Simulation summary

crystal	symmetry	theory	result
Ta3Ga7	C2/m	DFT (r2SCAN)	interband ε2 (0.5 eV) 78; interband ε2 (0.75 eV) 48; interband ε2 (1 eV) 40; interband ε2 (1.25 eV) 35; interband ε2 (1.5 eV) 29; interband ε2 (2 eV) 23
C4H6MnO6	P212121	r²SCAN+U+rVV10 shifted to the HSE06 gap	refractive index at long wavelengths 1.60; electronic permittivity 2.57; refractive index at 589 nm 1.62; birefringence at long wavelengths 0.022; birefringence at 589 nm 0.024; Abbe number 56
Ir2Si	Pnma	DFT (r2SCAN)	mean Bader charge (Ir) -0.78 e; mean Bader charge (Si) 1.57 e
Y6PtCu2	Immm	DFT (r2SCAN)	reflectance (450 nm) 55 %; reflectance (550 nm) 59 %; reflectance (633 nm) 58 %; reflectance (650 nm) 58 %
KNaMg2P2	P4mm	DFT (r2SCAN)	electron effective mass 0.27 m_e
LiMnO(PO4)	P-1	r²SCAN+U	field gradient Vzz (Li) 0.158 ×10²¹ V/m²; field gradient's asymmetry (Li) 0.98; quadrupole coupling size (Li) 0.153 MHz; highest NQR line (Li) 0.088 MHz; field gradient Vzz (P) -0.68 ×10²¹ V/m²; field gradient's asymmetry (P) 1
MgSc6S8	Fm-3m	DFT (r2SCAN)	permittivity at 633 nm (ε1) -0.64; permittivity at 633 nm (ε2) 1.3
Ca3PdSn3Bi2	P-62m	r²SCAN+rVV10	states at the Fermi level 0.42 per eV per atom
Y8ZnAs3Te4	R-3m	r²SCAN+rVV10	permittivity at 633 nm (ε1) 4.4; permittivity at 633 nm (ε2) 4.7
MnWN2	Pbcm	hybrid DFT (HSE06)	theoretical least direct gap 1.83 eV; theoretical band gap with spin-orbit coupling 1.09 eV
ScHf3Si4	Pm	DFT (r2SCAN)	formation energy -0.85 eV/atom
CaPd3Rh4O12	Im-3	DFT (r2SCAN)	permittivity at 633 nm (ε1) 8.9; permittivity at 633 nm (ε2) 7.7
Hf4CuC2	Cmcm	DFT (r2SCAN)	mean interband ε2 from 800 to 2500 nm 29
NbZn13	C2/m	DFT (r2SCAN)	permittivity at 633 nm (ε1) -2.7; permittivity at 633 nm (ε2) 33
SrSn	Cmcm	DFT (r2SCAN)	reflectance (450 nm) 46 %; reflectance (550 nm) 44 %; reflectance (633 nm) 45 %; reflectance (650 nm) 43 %
PdAs2O6	P-31m	DFT (r2SCAN)	elastic constant (C11) 376 GPa; elastic constant (C12) 159 GPa; elastic constant (C13) 87.0 GPa; elastic constant (C33) 194 GPa; elastic constant (C44) 69.4 GPa; elastic constant (C15) 17.0 GPa